Calculated properties

formula & system & functional & remark & magnetic moment within the Al's atomic spheres (at 4.53 fs) [μB] & magnetic moment within the Al's atomic spheres (at 9.34 fs) [μB] & magnetic moment within the Al's atomic spheres (at 13.73 fs) [μB] & magnetic moment within the Al's atomic spheres (at 19.75 fs) [μB] & magnetic moment within the Al's atomic spheres (at 26.98 fs) [μB] & magnetic moment within the Al's atomic spheres (at 33.96 fs) [μB] \\
\hline
rearranged form of amorphous Al2O3 with OH & recoil ejection of Al from the surface, kick along the outward normal to the Al atom, which has 4 Al-O bonds to the surface and lies 3.04 Å below the highest atom, 1.11 nm² cell at 0 K, one trajectory after a recoil of 20.33 eV & r2SCAN molecular dynamics & a learned potential made the glass & 0.00 & 0.00 & 0.16 & 0.20 & 0.03 & 0.00 \\